Formula & Symmetry & Case & Functional & Result \\
\hline
BeP₂ (beryllium phosphide) & #141 & (101) surface & r2SCAN & E_surf 1.12 J m-2 \\
intermetallic Ta₇Mo₅ & #123 & (111) surface & r2SCAN & E_surf 2.90 J m-2 \\
AgZn₂O(BO₃) & #14 & - & r2SCAN & formation energy per atom -1.62 eV per atom \\
CuBe₃S₄ (copper beryllium sulfide) & #121 & - & r2SCAN & magnetic moment 0.00 μB per atom \\